DFT results

Experiment gives TiO2 (rutile, P42/mnm) a mean surface energy of 2.2 J/m² (surface enthalpy). According to r2SCAN meta-GGA, the (100) surface of rutile TiO2 (P42/mnm) (9.2 Å film) has a surface energy of 0.9 J/m^2. At the WC level, the (110) facet of platinum nickel silicide PtNiSi2 (P4mm, tetragonal) (9.2 Å thin film) (remark: doubtful: it includes the strain energy of another functional's geometry) shows a surface energy of 1.0 J/m^2.